Simulation summary

Q: What does r2SCAN give for the (001) surface of HgGa2SiAs4 [I-4] (remark: may be polar)?
A: The surface energy is 0.73 J/m².